Calculated properties

HfZrO4 in Pc, La on Hf's site, polar orthorhombic phase, Hf and Zr in alternate (001) planes, charge 0, spin 1/2, about C1 symmetry, nucleus: Zr with 7 O at 2.05 to 2.23 Å, 3.18 Å from the atom with the most spin by PBEsol on HSE06 geometries (remark: a lower, rearranged state exists; the defect's images may have set the spin's place; the isotropic part lacks core polarization) -> Zr-91 spin-dipolar hyperfine constant A$_{dip}$ (A∥ = A$_{iso}$ + 2A_dip) -0.34 MHz
monoclinic ZrO2 in P21/c, interstitial N, charge 0, spin 1/2, about C1 symmetry, nucleus: Zr with 7 O at 2.10 to 2.32 Å and 1 N at 2.20 Å, 2.2 Å from the atom with the most spin by r2SCAN on HSE06 geometries (remark: this charge is never the stable one; the isotropic part lacks core polarization; in a test radical the isotropic part was over 25% off the all-electron value) -> Zr-91 spin-dipolar hyperfine constant A$_{dip}$ (A∥ = A$_{iso}$ + 2A_dip) -0.89 MHz